Relaxed structures from a DFT study of Al(acac)(CH3)2 adsorbed on Rh(100)

They can include metastable forms and reference structures, such as a clean host or a free molecule. Learned potentials proposed many of the starting structures, and made any amorphous part.

A slab (AlC7H13O2Rh125), relaxed in rev-vdW-DF2 with the first 75 atoms held:
148
Lattice="13.4753 0 0 0 13.4753 0 0 0 25" pbc="T T F"
Rh 0 0 6
Rh 2.695 0 6
Rh 5.39 0 6
Rh 8.085 0 6
Rh 10.78 0 6
Rh 0 2.695 6
Rh 2.695 2.695 6
Rh 5.39 2.695 6
Rh 8.085 2.695 6
Rh 10.78 2.695 6
Rh 0 5.39 6
Rh 2.695 5.39 6
Rh 5.39 5.39 6
Rh 8.085 5.39 6
Rh 10.78 5.39 6
Rh 0 8.085 6
Rh 2.695 8.085 6
Rh 5.39 8.085 6
Rh 8.085 8.085 6
Rh 10.78 8.085 6
Rh 0 10.78 6
Rh 2.695 10.78 6
Rh 5.39 10.78 6
Rh 8.085 10.78 6
Rh 10.78 10.78 6
Rh 1.348 1.348 7.906
Rh 4.043 1.348 7.906
Rh 6.738 1.348 7.906
Rh 9.433 1.348 7.906
Rh 12.128 1.348 7.906
Rh 1.348 4.043 7.906
Rh 4.043 4.043 7.906
Rh 6.738 4.043 7.906
Rh 9.433 4.043 7.906
Rh 12.128 4.043 7.906
Rh 1.348 6.738 7.906
Rh 4.043 6.738 7.906
Rh 6.738 6.738 7.906
Rh 9.433 6.738 7.906
Rh 12.128 6.738 7.906
Rh 1.348 9.433 7.906
Rh 4.043 9.433 7.906
Rh 6.738 9.433 7.906
Rh 9.433 9.433 7.906
Rh 12.128 9.433 7.906
Rh 1.348 12.128 7.906
Rh 4.043 12.128 7.906
Rh 6.738 12.128 7.906
Rh 9.433 12.128 7.906
Rh 12.128 12.128 7.906
Rh 0 0 9.811
Rh 2.695 0 9.811
Rh 5.39 0 9.811
Rh 8.085 0 9.811
Rh 10.78 0 9.811
Rh 0 2.695 9.811
Rh 2.695 2.695 9.811
Rh 5.39 2.695 9.811
Rh 8.085 2.695 9.811
Rh 10.78 2.695 9.811
Rh 0 5.39 9.811
Rh 2.695 5.39 9.811
Rh 5.39 5.39 9.811
Rh 8.085 5.39 9.811
Rh 10.78 5.39 9.811
Rh 0 8.085 9.811
Rh 2.695 8.085 9.811
Rh 5.39 8.085 9.811
Rh 8.085 8.085 9.811
Rh 10.78 8.085 9.811
Rh 0 10.78 9.811
Rh 2.695 10.78 9.811
Rh 5.39 10.78 9.811
Rh 8.085 10.78 9.811
Rh 10.78 10.78 9.811
Rh 1.35 1.344 11.732
Rh 4.045 1.347 11.722
Rh 6.736 1.347 11.722
Rh 9.43 1.344 11.732
Rh 12.128 1.35 11.738
Rh 1.333 4.034 11.742
Rh 4.043 4.047 11.72
Rh 6.738 4.048 11.72
Rh 9.448 4.034 11.742
Rh 1.345 6.735 11.727
Rh 4.043 6.742 11.727
Rh 6.737 6.742 11.727
Rh 9.435 6.735 11.727
Rh 12.128 6.734 11.728
Rh 1.351 9.436 11.724
Rh 4.045 9.434 11.73
Rh 6.736 9.434 11.73
Rh 9.429 9.436 11.724
Rh 12.128 9.431 11.718
Rh 1.337 12.138 11.743
Rh 4.04 12.126 11.728
Rh 6.74 12.127 11.728
Rh 9.443 12.138 11.742
Rh 12.128 12.125 11.733
Rh 12.128 4.023 11.772
Rh 2.723 2.704 13.543
Rh 8.057 2.704 13.543
Rh 0.001 10.766 13.546
Rh 10.779 10.766 13.546
Rh 2.717 0.003 13.552
Rh 5.39 0.001 13.557
Rh 8.063 0.003 13.552
Rh 0.041 2.714 13.62
Rh 5.39 2.696 13.552
Rh 10.739 2.715 13.62
Rh 0.028 5.421 13.569
Rh 2.707 5.396 13.554
Rh 5.39 5.389 13.553
Rh 8.073 5.396 13.554
Rh 10.752 5.421 13.568
Rh 2.693 8.087 13.555
Rh 5.39 8.086 13.557
Rh 8.088 8.087 13.555
Rh 10.782 8.096 13.554
Rh 13.473 8.096 13.554
Rh 2.693 10.78 13.554
Rh 5.39 10.785 13.557
Rh 8.088 10.78 13.554
Rh 0.019 0.003 13.653
Rh 10.76 0.004 13.652
C 12.127 0.034 15.626
C 10.823 0.691 15.644
C 13.431 0.69 15.646
O 10.791 2.086 15.668
O 13.467 2.084 15.668
H 11.223 5.166 15.745
H 13.039 5.164 15.745
H 12.126 12.48 15.992
H 2.049 0.439 16.094
H 8.729 0.444 16.089
C 12.131 4.865 16.327
H 1.055 12.455 16.404
H 9.72 12.46 16.406
C 1.07 0.077 16.459
C 9.707 0.082 16.457
Al 12.129 2.922 16.652
H 12.132 5.504 17.226
H 0.969 0.39 17.514
H 9.805 0.399 17.512
H 12.131 1.088 18.517
C 12.128 2.189 18.476
H 11.243 2.53 19.038
H 13.01 2.535 19.04

A slab (AlC7H13O2Rh125), relaxed in rev-vdW-DF2 with the first 75 atoms held:
148
Lattice="13.4753 0 0 0 13.4753 0 0 0 25" pbc="T T F"
Rh 0 0 6
Rh 2.695 0 6
Rh 5.39 0 6
Rh 8.085 0 6
Rh 10.78 0 6
Rh 0 2.695 6
Rh 2.695 2.695 6
Rh 5.39 2.695 6
Rh 8.085 2.695 6
Rh 10.78 2.695 6
Rh 0 5.39 6
Rh 2.695 5.39 6
Rh 5.39 5.39 6
Rh 8.085 5.39 6
Rh 10.78 5.39 6
Rh 0 8.085 6
Rh 2.695 8.085 6
Rh 5.39 8.085 6
Rh 8.085 8.085 6
Rh 10.78 8.085 6
Rh 0 10.78 6
Rh 2.695 10.78 6
Rh 5.39 10.78 6
Rh 8.085 10.78 6
Rh 10.78 10.78 6
Rh 1.348 1.348 7.906
Rh 4.043 1.348 7.906
Rh 6.738 1.348 7.906
Rh 9.433 1.348 7.906
Rh 12.128 1.348 7.906
Rh 1.348 4.043 7.906
Rh 4.043 4.043 7.906
Rh 6.738 4.043 7.906
Rh 9.433 4.043 7.906
Rh 12.128 4.043 7.906
Rh 1.348 6.738 7.906
Rh 4.043 6.738 7.906
Rh 6.738 6.738 7.906
Rh 9.433 6.738 7.906
Rh 12.128 6.738 7.906
Rh 1.348 9.433 7.906
Rh 4.043 9.433 7.906
Rh 6.738 9.433 7.906
Rh 9.433 9.433 7.906
Rh 12.128 9.433 7.906
Rh 1.348 12.128 7.906
Rh 4.043 12.128 7.906
Rh 6.738 12.128 7.906
Rh 9.433 12.128 7.906
Rh 12.128 12.128 7.906
Rh 0 0 9.811
Rh 2.695 0 9.811
Rh 5.39 0 9.811
Rh 8.085 0 9.811
Rh 10.78 0 9.811
Rh 0 2.695 9.811
Rh 2.695 2.695 9.811
Rh 5.39 2.695 9.811
Rh 8.085 2.695 9.811
Rh 10.78 2.695 9.811
Rh 0 5.39 9.811
Rh 2.695 5.39 9.811
Rh 5.39 5.39 9.811
Rh 8.085 5.39 9.811
Rh 10.78 5.39 9.811
Rh 0 8.085 9.811
Rh 2.695 8.085 9.811
Rh 5.39 8.085 9.811
Rh 8.085 8.085 9.811
Rh 10.78 8.085 9.811
Rh 0 10.78 9.811
Rh 2.695 10.78 9.811
Rh 5.39 10.78 9.811
Rh 8.085 10.78 9.811
Rh 10.78 10.78 9.811
Rh 12.128 1.345 11.73
Rh 1.344 1.354 11.729
Rh 4.043 1.351 11.73
Rh 6.737 1.351 11.73
Rh 9.436 1.354 11.729
Rh 4.038 4.039 11.73
Rh 6.743 4.039 11.729
Rh 1.364 6.722 11.696
Rh 4.052 6.732 11.713
Rh 6.728 6.733 11.712
Rh 9.416 6.722 11.696
Rh 12.127 6.732 11.727
Rh 1.342 9.443 11.727
Rh 4.048 9.443 11.714
Rh 6.732 9.444 11.714
Rh 9.438 9.443 11.727
Rh 1.333 12.12 11.746
Rh 4.039 12.134 11.727
Rh 6.741 12.134 11.727
Rh 9.447 12.12 11.746
Rh 1.328 4.06 11.758
Rh 9.453 4.061 11.759
Rh 12.128 4.053 11.754
Rh 12.128 9.432 11.754
Rh 12.128 12.096 11.783
Rh 0.117 8.073 13.53
Rh 2.744 8.088 13.522
Rh 5.39 8.088 13.547
Rh 8.036 8.089 13.522
Rh 10.663 8.074 13.53
Rh 2.708 10.784 13.543
Rh 8.072 10.784 13.543
Rh 0.003 0.015 13.559
Rh 2.693 0.006 13.554
Rh 5.39 -0.001 13.556
Rh 8.087 0.007 13.554
Rh 10.778 0.015 13.559
Rh 2.689 2.697 13.557
Rh 5.39 2.7 13.557
Rh 8.091 2.698 13.557
Rh 10.784 2.691 13.563
Rh 13.472 2.69 13.563
Rh 2.715 5.399 13.551
Rh 5.39 5.393 13.555
Rh 8.065 5.399 13.55
Rh 5.39 10.781 13.554
Rh 0.019 5.441 13.704
Rh 10.759 5.441 13.707
Rh 0.017 10.777 13.743
Rh 10.764 10.778 13.743
Al 12.128 9.147 15.242
O 10.816 7.793 15.643
O 13.432 7.785 15.641
C 12.117 5.723 15.677
C 10.841 6.409 15.679
C 13.399 6.4 15.675
C 0.233 10.67 15.897
C 10.557 10.685 15.897
H 1.306 10.468 16.018
H 9.479 10.508 16.02
H 12.115 4.722 16.114
H 2.021 6.213 16.133
H 8.74 6.229 16.12
H 10.838 11.697 16.217
H 13.45 11.689 16.216
H 1.06 4.746 16.495
H 9.694 4.762 16.498
C 1.052 5.844 16.509
C 9.705 5.86 16.507
H 10.991 10.012 16.687
H 13.258 10.01 16.69
H 9.809 6.211 17.55
H 0.939 6.19 17.554
